Computed values

| crystal | system | method | remark | result |
|---|---|---|---|---|
| In-Ga-Zn oxide (amorphous, 2:1:3 metal atomic ratio) | O atom (of a hydroxyl; neighbours Zn at 1.98 Å (which has 4 O), In at 2.17 Å (6 O), Zn at 2.19 Å (5 O); H at 1.013 Å; 1.01 Å from the defect) at interstitial H (charge +1; as a hydroxyl; nearest metals Zn at 2.4 Å, Zn at 2.5 Å, In at 2.5 Å, Ga at 2.7 Å and In at 2.7 Å) | r2SCAN with a full core hole | such values missed their lab check; a learned potential made the glass; includes a lasting rearrangement of the glass | O K-edge XAS onset shift vs. the same atom in the defect-free structure 2.11 eV; centre-of-gravity shift of the O K-edge absorption spectrum with respect to the same atom in the defect-free cell 1.29 eV |
| amorphous In-Zn oxide (In:Zn = 1:5) | O atom (neighbours Zn at 1.97 Å (which has 4 O), Zn at 1.98 Å (4 O), Zn at 2.00 Å (3 O), In at 2.14 Å (5 O); 3.66 Å from the defect) at an O vacancy (charge 0; the missing O was bonded to 1 In and 3 Zn; nearest metals Zn at 1.6 Å, Zn at 1.7 Å, In at 2.2 Å, Zn at 2.6 Å and Zn at 3.1 Å) | r2SCAN with a full core hole | such values missed their lab check; a learned potential made the glass | O K-edge XAS onset shift vs. the same atom in the defect-free structure 0.07 eV; centre-of-gravity shift of the O K-edge absorption spectrum with respect to the same atom in the defect-free cell 0.34 eV |
| a-InGaZnO4 at a low density of 4.75 g/cm³ | O atom (neighbours Ga at 1.82 Å (which has 4 O), Zn at 1.95 Å (4 O), In at 2.02 Å (6 O), In at 2.61 Å (6 O); 3.82 Å from the defect) at an O vacancy (charge +2; the missing O was bonded to 1 In, 1 Ga and 1 Zn; nearest metals Zn at 2.3 Å, In at 3.3 Å, Ga at 3.3 Å and In at 3.6 Å) | r2SCAN with a full core hole | such values missed their lab check; a learned potential made the glass | O K-edge XAS onset shift vs. the same atom in the defect-free structure 0.23 eV; centre-of-gravity shift of the O K-edge absorption spectrum with respect to the same atom in the defect-free cell 0.11 eV |
| amorphous In-Ga-Zn oxide (In:Ga:Zn = 1:2:1) | hydroxyl's O at interstitial H (charge +1) | LAK with a full core hole on r2SCAN geometries | such values missed their lab check; a learned potential made the glass; some sites include a lasting rearrangement of the glass | mean change in the oxygen K-edge X-ray absorption onset energy of the same atom on introducing the defect (32 sites) 1.81 eV; shift of the O K-edge absorption threshold with respect to the same atom in the absence of the defect, minimum across 32 sites 0.89 eV; O K-edge absorption onset shift relative to the same atom without the defect, maximum over 32 sites 2.54 eV; site-to-site variation in the shift of the oxygen K-edge onset (1σ, 32 sites) 0.43 eV; mean change in the O K-edge absorption threshold of each atom on introducing the defect, over the 8 O atoms bonded to 2 Ga 1.61 eV; O K-edge onset shift relative to the same atom without the defect, averaged over the 5 sites bonded to 1 Ga and 1 Zn 1.89 eV |